magnesium acetylide (MgC$_2$) in P4$_2$/mnm, iron substitutional on magnesium (Fe$_{\mathrm{Mg}}$), site fraction 1/16
functional: r²SCAN+rVV10
substitution energy E$_{sub}$: 2.5 eV

Ir4 Mg1 Sb3 Sr2 in C222, palladium substitutional on iridium (Pd$_{\mathrm{Ir}}$) (site 1 of 3), site fraction 1/12
functional: LDA
remark: doubtful: it includes the strain energy of another functional's geometry
substitution energy E$_{sub}$: -0.5 eV

S3 Sn1 Te1 Zr1, bismuth substitutional on sulfur (Bi$_{\mathrm{S}}$) (site 1 of 3) in a sheet, site fraction 1/18
functional: PET-MAD-S 1.6 (machine-learned potential)
substitution energy E$_{sub}$: 2.7 eV

Al3 Ge2 Pd1 Zr3 in P31m, zinc substitutional on germanium (Zn$_{\mathrm{Ge}}$), site fraction 1/6
functional: PET-OMAD-S (machine-learned potential)
substitution energy E$_{sub}$: 0.6 eV